Simulation summary

Ti2GeO6 [C2] | DFT-LDA (remark: doubtful) | hole mass (harmonic mean over directions): 2.699 m_e
Cs3YBr6 (cesium yttrium bromide) [Fm-3m] | DFT (PBEsol) (remark: doubtful) | hole mass (harmonic mean over directions): 2.438 m_e
In3Al5Sb8 (indium aluminum antimonide) [P3m1] | DFT (PBEsol) (remark: doubtful: the gap is so narrow that the bands may be inverted) | hole mass (harmonic mean over directions): 0.126 m_e
rutile TiO2 [P4_2/mnm], [001]–[100] shear strain: +1.5% | GFN1-xTB (tight binding) | hole mass (harmonic mean over directions): 0.855 m_e | energy relative to the unstrained cell: 0.668 meV/atom | shear stress: 1.531 GPa [lab value: unstrained TiO2 (anatase, I41/amd): hole mass = 0.8 m_e]
Ba2SrTi3O9 (barium strontium titanium oxide) [Pm], ε_biax = +1.6% in the (001) plane, all other strains zero | DFT (PBE) (remark: doubtful) | hole mass (harmonic mean over directions): 1.323 m_e
Pb2SnTiO6 (lead tin titanium oxide) [Imm2] | LDA+U | hole mass (harmonic mean over directions): 0.585 m_e
Li2MnF6 (lithium manganese fluoride) [P4_2/mnm], ε_biax = -2.4% in the (001) plane, all other strains zero | RPBE | hole mass (harmonic mean over directions): 5.990 m_e | largest spin moment on one atom: 2.636 μB
LuSbO4 [P21212] | SCAN | hole mass (harmonic mean over directions): 1.674 m_e
cubic SrHfO3 [Pm-3m] | DFT (PBE) (remark: doubtful) | hole mass (harmonic mean over directions): 1.285 m_e
Pb2ZrTiO6 (lead zirconium titanium oxide) [Pmm2], uniaxial strain ∥ [001]: +2% | DFT-LDA (remark: doubtful) | hole mass (harmonic mean over directions): 0.540 m_e
LaBiAl2O6 (lanthanum bismuth aluminum oxide) [I-42m], uniaxial strain ∥ [001]: -1% | LAK (remark: doubtful) | hole mass (harmonic mean over directions): 1.473 m_e
Mg2ZrTiO6 (magnesium zirconium titanium oxide) [Amm2] | rSCAN (remark: doubtful) | hole mass (harmonic mean over directions): 1.628 m_e
BaSrTi2O6 (barium strontium titanium oxide) [Pm], biaxially strained by +1.2% in the (001) plane | r2SCAN meta-GGA (remark: doubtful) | hole mass (harmonic mean over directions): 1.248 m_e
AlGa3O6 (aluminum gallium oxide) [R3], ε_biax = +1.6% in the (10-10) plane, all other strains zero | DFT (PBEsol) (remark: doubtful) | hole mass (harmonic mean over directions): 1.409 m_e
Ta2O5 (tantalum oxide) [Cmmm], uniaxial strain ∥ [100]: -3% | DFT (PBE) (remark: doubtful) | hole mass (harmonic mean over directions): 2.337 m_e
Y2Sc2GaN5 (yttrium scandium gallium nitride) [R3m], biaxially strained by -1% in the (0001) plane | MS2 | hole mass (harmonic mean over directions): 0.663 m_e
W3MoS5Se3 [Pm], external pressure of 2 GPa | rev-vdW-DF2 | hole mass (harmonic mean over directions): 0.742 m_e
GeTiO3 [Pm-3m] | AM05 (remark: doubtful) | hole mass (harmonic mean over directions): 1.478 m_e
barium monoferrite (BaFe2S4), biaxially strained by +0.8% in the (001) plane | AM05 | hole mass (harmonic mean over directions): 1.587 m_e | largest spin moment on one atom: 2.685 μB
Ca4Al2TaNbO12 [I4/mmm] | DFT (PBE) (remark: doubtful) | hole mass (harmonic mean over directions): 1.335 m_e
HfPtS4 (hafnium platinum sulfide) [P2/m], biaxially strained by -3.6% in the (100) plane | DFT (PBE) | hole mass (harmonic mean over directions): 0.595 m_e
Rb2S3 [Cmc21], -0.5% biaxial strain in the (100) plane | GLLB-SC (remark: doubtful) | hole mass (harmonic mean over directions): 4.577 m_e
Pb3Ti2SnO9 (lead titanium tin oxide) [P4mm] | DFT-LDA | hole mass (harmonic mean over directions): 0.581 m_e
Ge2SSe3 [C2] | DFT (PBE) (remark: doubtful) | hole mass (harmonic mean over directions): 0.533 m_e
Ti2N2O [Cmc2_1] | DFT (PBEsol) (remark: doubtful) | hole mass (harmonic mean over directions): 2.008 m_e
matlockite-type BaFI, uniaxial strain ∥ [110]: -1.5% | PBE+D3(BJ) (remark: doubtful: it relaxed to a cell whose proportions differ from the given one's by over 8%) | hole mass (harmonic mean over directions): 0.907 m_e | energy relative to the unstrained cell: 1.025 meV/atom | uniaxial stress, positive in tension: -0.759 GPa
B3PSb2 [P3m1] | DFT (PBEsol) | hole mass (harmonic mean over directions): 0.231 m_e
Ti2N2ClBr [Pmm2] | optB88-vdW | hole mass (harmonic mean over directions): 0.330 m_e
CdSnO2 [P4/nmm], at 1 GPa | DFT-LDA | hole mass (harmonic mean over directions): 0.773 m_e
YIn2AlO6 (yttrium indium aluminum oxide) [R3], uniaxial strain ∥ [0001]: +1.6% | SCAN | hole mass (harmonic mean over directions): 2.328 m_e | energy relative to the unstrained cell: 1.575 meV/atom | uniaxial stress, positive in tension: 2.994 GPa
W2Mo2S5Se3, 2D sheet | DFT-LDA (remark: doubtful) | hole mass (harmonic mean over directions): 3.599 m_e
Zn4GeSiO8 [P3m1] | DFT (PBEsol) | hole mass (harmonic mean over directions): 1.290 m_e